Calculated properties

We ran HISS on KUF6 in No. 148 and found that its C44 is 4.10 GPa, its maximum site-projected spin moment is 0.855 μB, its Poisson's ratio (Voigt–Reuss–Hill average) is 0.290, its aggregate compressional wave velocity VP is 1.912 km/s, its isotropic aggregate VS is 1.040 km/s and its Debye temperature from elastic wave velocities is 133.1 K.
We ran MACE-MPA-0 (machine-learned potential) on Rh5Pd2Zn in No. 139 and found that its C44 is 116.1 GPa, its Poisson's ratio (Voigt–Reuss–Hill average) is 0.313, its aggregate compressional wave velocity VP is 5.240 km/s, its isotropic aggregate VS is 2.735 km/s and its Debye temperature from elastic wave velocities is 374.1 K.
When KMnBiCl6 in No. 149 is calculated with PET-OMat-S (machine-learned potential), the C44 is 5.43 GPa, the Poisson's ratio (Voigt–Reuss–Hill average) is 0.317, the aggregate compressional wave velocity VP is 2.737 km/s, the isotropic aggregate VS is 1.418 km/s and the Debye temperature from elastic wave velocities is 149.2 K.
When Ti2FeN in No. 166 is calculated with MACE-MPA-0 (machine-learned potential) (remark: doubtful: it relaxed to a cell whose proportions differ from the given one's by over 8%), the C44 is 32.45 GPa, the Poisson's ratio (Voigt–Reuss–Hill average) is 0.364, the aggregate compressional wave velocity VP is 6.039 km/s, the isotropic aggregate VS is 2.789 km/s and the Debye temperature from elastic wave velocities is 412.6 K.
We ran DFT-PBEsol on BeZn3S4 in No. 215 and found that its C44 is 54.31 GPa, its Poisson's ratio (Voigt–Reuss–Hill average) is 0.291, its aggregate compressional wave velocity VP is 5.953 km/s, its isotropic aggregate VS is 3.233 km/s and its Debye temperature from elastic wave velocities is 410.7 K.
We ran PET-OMat-S (machine-learned potential) on Ti3HfCN3 in No. 123 and found that its C44 is 142.2 GPa, its Poisson's ratio (Voigt–Reuss–Hill average) is 0.235, its aggregate compressional wave velocity VP is 7.899 km/s, its isotropic aggregate VS is 4.651 km/s and its Debye temperature from elastic wave velocities is 703.2 K.
When Ta8Ru3Zn in No. 123 (lattice fixed to that of Zr8Ru3Zn) is calculated with MACE-MPA-0 (machine-learned potential), the C44 is 31.48 GPa, the Poisson's ratio (Voigt–Reuss–Hill average) is 0.141, the aggregate compressional wave velocity VP is 1.808 km/s, the isotropic aggregate VS is 1.169 km/s and the Debye temperature from elastic wave velocities is 141.8 K.
When K2PbTa2O7 in No. 139 is calculated with SevenNet-0 (machine-learned potential), the C44 is 30.63 GPa, the Poisson's ratio (Voigt–Reuss–Hill average) is 0.278, the aggregate compressional wave velocity VP is 4.863 km/s, the isotropic aggregate VS is 2.698 km/s and the Debye temperature from elastic wave velocities is 363.3 K.
We ran MACE-MPA-0 (machine-learned potential) on Ti3MoNi4 in No. 166 and found that its C44 is 37.00 GPa, its Poisson's ratio (Voigt–Reuss–Hill average) is 0.408, its aggregate compressional wave velocity VP is 5.289 km/s, its isotropic aggregate VS is 2.086 km/s and its Debye temperature from elastic wave velocities is 295.7 K.
We ran SevenNet-0 (machine-learned potential) on CoAg2Cu in No. 123 (lattice fixed to that of CoPt2Cu) and found that its C44 is 45.12 GPa, its Poisson's ratio (Voigt–Reuss–Hill average) is 0.385, its aggregate compressional wave velocity VP is 4.197 km/s, its isotropic aggregate VS is 1.817 km/s and its Debye temperature from elastic wave velocities is 254.6 K.
When HfV2SiC4 in No. 156 is calculated with PET-OMAD-S (machine-learned potential), the C44 is 76.88 GPa, the Poisson's ratio (Voigt–Reuss–Hill average) is 0.322, the aggregate compressional wave velocity VP is 6.659 km/s, the isotropic aggregate VS is 3.412 km/s and the Debye temperature from elastic wave velocities is 499.0 K.
When AgCuIn2Te4 in No. 121 is calculated with PET-OMat-S+D3(BJ) (machine-learned potential), the C44 is 21.97 GPa, the Poisson's ratio (Voigt–Reuss–Hill average) is 0.353, the aggregate compressional wave velocity VP is 3.306 km/s, the isotropic aggregate VS is 1.574 km/s and the Debye temperature from elastic wave velocities is 166.8 K.
When Au4Ga3Pb3 in P3m1 is calculated with PET-OMAD-S (machine-learned potential), the C44 is 13.81 GPa, the Poisson's ratio (Voigt–Reuss–Hill average) is 0.415, the aggregate compressional wave velocity VP is 2.714 km/s, the isotropic aggregate VS is 1.036 km/s and the Debye temperature from elastic wave velocities is 123.9 K.
When HfZrRuNi in No. 99 is calculated with SevenNet-l3i5 (machine-learned potential), the C44 is 28.12 GPa, the Poisson's ratio (Voigt–Reuss–Hill average) is 0.415, the aggregate compressional wave velocity VP is 4.513 km/s, the isotropic aggregate VS is 1.723 km/s and the Debye temperature from elastic wave velocities is 225.7 K.
We ran rVV10 on ordered Ga0.875Al0.125Te in No. 156 and found that its C44 is 8.96 GPa and its Poisson's ratio (Voigt–Reuss–Hill average) is 0.260.
We ran PET-OMat-S (machine-learned potential) on ZrSiC2 in No. 186 and found that its C44 is 25.79 GPa, its Poisson's ratio (Voigt–Reuss–Hill average) is 0.344, its aggregate compressional wave velocity VP is 7.134 km/s, its isotropic aggregate VS is 3.474 km/s and its Debye temperature from elastic wave velocities is 487.3 K.
We ran PET-OMAD-S (machine-learned potential) on MgHfPtZn in No. 131 and found that its C44 is 74.88 GPa, its Poisson's ratio (Voigt–Reuss–Hill average) is 0.330, its aggregate compressional wave velocity VP is 4.119 km/s, its isotropic aggregate VS is 2.074 km/s and its Debye temperature from elastic wave velocities is 270.8 K.
We ran PET-OMat-S (machine-learned potential) on CaAuBi in No. 129 and found that its C44 is 8.03 GPa, its Poisson's ratio (Voigt–Reuss–Hill average) is 0.384, its aggregate compressional wave velocity VP is 2.433 km/s, its isotropic aggregate VS is 1.058 km/s and its Debye temperature from elastic wave velocities is 117.0 K.
We ran MACE-MPA-0 (machine-learned potential) on Pd4Ni3Ga in No. 139 and found that its C44 is 98.46 GPa, its Poisson's ratio (Voigt–Reuss–Hill average) is 0.326, its aggregate compressional wave velocity VP is 4.965 km/s, its isotropic aggregate VS is 2.521 km/s and its Debye temperature from elastic wave velocities is 352.4 K.
We ran PET-OMAD-S (machine-learned potential) on Pb5MgSeTe5 in No. 156 and found that its C44 is 35.26 GPa, its Poisson's ratio (Voigt–Reuss–Hill average) is 0.292, its aggregate compressional wave velocity VP is 2.942 km/s, its isotropic aggregate VS is 1.595 km/s and its Debye temperature from elastic wave velocities is 168.3 K.
We ran PET-OMat-S (machine-learned potential) on Ag6Si in No. 123 and found that its C44 is 32.21 GPa, its Poisson's ratio (Voigt–Reuss–Hill average) is 0.373, its aggregate compressional wave velocity VP is 3.530 km/s, its isotropic aggregate VS is 1.589 km/s and its Debye temperature from elastic wave velocities is 202.8 K.
When V2InN in No. 160 is calculated with PET-OMAD-S (machine-learned potential), the C44 is 73.89 GPa, the Poisson's ratio (Voigt–Reuss–Hill average) is 0.274, the aggregate compressional wave velocity VP is 5.673 km/s, the isotropic aggregate VS is 3.165 km/s and the Debye temperature from elastic wave velocities is 447.9 K.
When Au4Ag in No. 87 is calculated with EAM (force field), the C44 is 47.04 GPa, the Poisson's ratio (Voigt–Reuss–Hill average) is 0.408, the aggregate compressional wave velocity VP is 3.351 km/s, the isotropic aggregate VS is 1.320 km/s and the Debye temperature from elastic wave velocities is 173.7 K.
When YbPd5Al2 in No. 139 is calculated with DFT-PBEsol, the C44 is 75.57 GPa, the Poisson's ratio (Voigt–Reuss–Hill average) is 0.319, the aggregate compressional wave velocity VP is 4.670 km/s, the isotropic aggregate VS is 2.406 km/s and the Debye temperature from elastic wave velocities is 322.8 K.
When Ti3Si5C8 in No. 156 is calculated with MACE-MPA-0 (machine-learned potential), the C44 is 73.79 GPa, the Poisson's ratio (Voigt–Reuss–Hill average) is 0.295, the aggregate compressional wave velocity VP is 9.200 km/s, the isotropic aggregate VS is 4.961 km/s and the Debye temperature from elastic wave velocities is 730.5 K.
We ran MACE-MPA-0 (machine-learned potential) on NiLi8 in I4/mmm and found that its C44 is 16.37 GPa, its Poisson's ratio (Voigt–Reuss–Hill average) is 0.329, its aggregate compressional wave velocity VP is 5.338 km/s, its isotropic aggregate VS is 2.697 km/s and its Debye temperature from elastic wave velocities is 350.3 K.
When LiAlS2 in R3m is calculated with PET-MAD-S 1.6 (machine-learned potential), the C44 is 4.26 GPa and the Poisson's ratio (Voigt–Reuss–Hill average) is 0.353.
We ran MACE-MPA-0 (machine-learned potential) on Co2Ni2GeSi in No. 123 and found that its C44 is 48.45 GPa, its Poisson's ratio (Voigt–Reuss–Hill average) is 0.368, its aggregate compressional wave velocity VP is 5.664 km/s, its isotropic aggregate VS is 2.589 km/s and its Debye temperature from elastic wave velocities is 369.9 K.
We ran MACE-MPA-0 (machine-learned potential) on SrRu2Sn2 in No. 139 and found that its C44 is 35.11 GPa, its Poisson's ratio (Voigt–Reuss–Hill average) is 0.341, its aggregate compressional wave velocity VP is 4.224 km/s, its isotropic aggregate VS is 2.076 km/s and its Debye temperature from elastic wave velocities is 243.7 K.
We ran PET-MAD-S 1.6 (machine-learned potential) on TiSiC2 in No. 115 and found that its C44 is 87.26 GPa, its Poisson's ratio (Voigt–Reuss–Hill average) is 0.311, its aggregate compressional wave velocity VP is 9.168 km/s, its isotropic aggregate VS is 4.801 km/s and its Debye temperature from elastic wave velocities is 704.6 K.
We ran optB88-vdW on RbKZnTe in No. 216 (lattice fixed to that of RbKHgTe) and found that its C44 is 9.80 GPa, its Poisson's ratio (Voigt–Reuss–Hill average) is 0.269, its aggregate compressional wave velocity VP is 2.741 km/s, its isotropic aggregate VS is 1.541 km/s and its Debye temperature from elastic wave velocities is 153.5 K.
When Ni2Ir4GaAl in P4/mmm is calculated with r2SCAN+rVV10 (remark: doubtful), the C44 is 127.2 GPa, the M_orb for the most magnetic atomic species is 0.014 μB, the Poisson's ratio (Voigt–Reuss–Hill average) is 0.347, the aggregate compressional wave velocity VP is 4.994 km/s, the isotropic aggregate VS is 2.419 km/s and the Debye temperature from elastic wave velocities is 343.9 K.